First-principles data

Si: the Si(001) surface with 3 O added, structure 6262d9
functional: r²SCAN
energy from the start: -5.18 eV